| Crystal | Symmetry | Case | Theory | Result | experimental value |
|---|---|---|---|---|---|
| monoclinic ordered Sn₀.₅Si₀.₅O₂ | P2/c, #13 | - | LAK | calculated smallest direct gap 3.798 eV | - |
| zinc-blende gallium(III) arsenide | F4̄3m, #216 | ε_[111] = +3.6%, uniaxial | DFT-HSE06 | calculated smallest direct gap 1.024 eV; energy relative to the unstrained cell 12.37 meV/atom; uniaxial stress, positive in tension 4.856 GPa | unstrained GaAs (F-43m): band gap 1.42 eV (300 K, bulk) |
| tetragonal barium peroxide | - | +1.5% uniaxial deformation along [110], cell otherwise fixed | SCAN0 | calculated smallest direct gap 4.772 eV | - |
| monoclinic Cd₃Zn₃Te₅Se | Cm, #8 | - | DFT-HSE06 | calculated smallest direct gap 1.480 eV; hole mass (harmonic mean over directions) 0.474 m_e | - |